At the BEEF-vdW level, a (100) slab of monoclinic NbTa6 (space group C2/m) (film thickness 5.1 Å) shows a work function of 4.30 eV.
According to r²SCAN, a (100) slab of tetragonal NiFeCaAs2 (space group I-4m2) (film thickness 6.0 Å) (remark: not the ground state) has a work function of 3.89 eV.
According to LDA, a (111)-oriented film of Ni6Y2B (thickness ≈ 9 Å, indices referred to the ordered cell) (remark: doubtful) has a work function of 3.93 eV.
According to MVS, a (10-11) slab of rhombohedral Hf2C (space group R-3m) (film thickness 11.1 Å) has a work function of 3.15 eV.
At the GGA-PBEsol level, a Br-for-S substitution (site 1 of 2) in a sheet of SnTiZrS6 (site fraction 1/24) shows a work function of 5.74 eV.
According to BEEF-vdW, a (110) slab of cubic FeMnTi2 (space group Fm-3m) (film thickness 8.3 Å) (remark: doubtful) has a work function of 4.62 eV.
According to LDA, a (001) slab of tetragonal ZnNiAs (space group P4/nmm) (film thickness 16.6 Å) has a work function of 4.80 eV.
According to GGA-PBEsol, a (110) slab of tetragonal Al5Fe3 (space group P4/mmm) (film thickness 6.2 Å) has a work function of 4.67 eV.
According to HSE06, the (10-10) surface of La2Pd4InAl (space group P-3m1) (11.7 Å film) has a work function of 3.29 eV.
According to r²SCAN, the (101) surface of Mg4AgGa5 (space group P4/mmm) (8.9 Å film) has a work function of 3.92 eV.
According to optB88-vdW, a (11-20) slab of hexagonal PdPtMg4Ge2 (space group P-6m2) (film thickness 8.8 Å) has a work function of 4.11 eV.
At the HSE06 level, a (110)-oriented film of Al5Ni (about 8 Å thick, with copper in place of the outermost aluminum) shows a work function of 4.33 eV.
At the GGA-PBEsol level, a (10-10) slab of cubic YPo (space group Fm-3m) (film thickness 6.3 Å) shows a work function of 3.36 eV.
According to GGA-PBEsol, the (10-10) surface of LiCrSe2 (space group P-3m1) (9.5 Å film) has a work function of 5.08 eV.
According to HSE06, the (100) surface of BaAg2GaSn (space group P4/nmm) (4.7 Å film) has a work function of 3.30 eV.
According to MGGAC, a (110) slab of cubic AlCuNiNb (space group F-43m) (film thickness 4.2 Å) has a work function of 4.50 eV.